| Formula | Space group | Method | Remark | Theoretical band gap [eV] |
|---|---|---|---|---|
| CsLaFeZr6Cl18 | P-31c | HSE | - | 2.47 |
| BaNiUS3 | Cmcm | HSE | - | 1.04 |
| FeMoN2 | P6_3/mmc | HSE | - | 0.89 |
| La2Rh3AlSi4 | P-4m2 | r²SCAN | - | 0.00 |
| Eu2H3I | P-3m1 | HSE | - | 1.36 |
| MnSbO2(PO4) | Pbcn | HSE | - | 3.18 |
| La3PSe6 | Cmc21 | HSE | - | 2.17 |
| SmAgSi | P-62m | HSE | 4f levels left out | 0.00 |
| ordered Cs0.5K0.5I | R-3m | HSE | - | 4.94 |
| Mg2VF6 | P42/mnm | HSE | - | 3.89 |
| TlCoAsCl6 | P312 | r2SCAN+U+rVV10 | - | 2.50 |
| K4La3PrS8 | R-3m | HSE | 4f levels left out | 3.38 |
| Na2YIrO6 | P2_1/c | HSE | - | 0.64 |
| Cs2CuAs | Cmcm | r2SCAN+rVV10 | - | 1.10 |
| La2Ti2SiO9 | C2/m | HSE | - | 4.25 |
| TlBe2MoF8 | R-3 | HSE | - | 4.61 |
| BaCa4Mg2 | Cmmm | r²SCAN | - | 0.00 |
| La4SnAs2S | P2/m | HSE | - | 0.00 |
| CuZnPu2O8 | Cmmm | r2SCAN+U | - | 1.12 |
| SrPa2Se6 | P-31m | HSE | - | 2.40 |
| Na6VF12 | P-1 | HSE | - | 2.46 |
| InNb4Te8 | Imm2 | HSE | - | 0.62 |
| Ba4BiPBr2 | P2/m | HSE | - | 1.22 |
| Ti3TaMn2 | P4/mmm | r²SCAN | - | 0.00 |